Simulation summary

compound  space group  case  method  remark  result
4H-SiC  -  complex of a fluorine atom occupying a carbon lattice site and a nitrogen atom occupying a carbon lattice site, 4H polytype, 0 charge state, C1 symmetry  DFT-r2SCAN  -  defect bond length d_F-Si (shortest) 1.639 Å; interatomic distance d_N–Si from the defect N, averaged over 3 adjacent Si atoms 1.771 Å; total spin magnetic moment 0 μB
alpha-quartz SiO2  P3221  interstitial F, charge -1, C1 symmetry  HSE06 at r2SCAN's lattice  -  bond length r(F–Si) in the defect centre 1.705 Å
Si(111) surface with each outermost Si atom capped by one H atom  -  F atom (bonded to Si of the surface; one of 2 alike) of reacted F2 (split into 2 × F (on Si)), adsorbate coverage of 0.87 per nm²  r2SCAN+rVV10  other products may be lower  interatomic distance of the F-Si bond (adsorbate to substrate) 1.62 Å; height z (z = 0 at the top heavy atom of the adsorbate-free surface) 1.7 Å